BOYS (R$\bar{3}$), Cl$_{i}$ center
functional: r2SCAN
M$_{tot}$(host cell + one Cl atom) − M$_{tot}$(host cell): 1 μB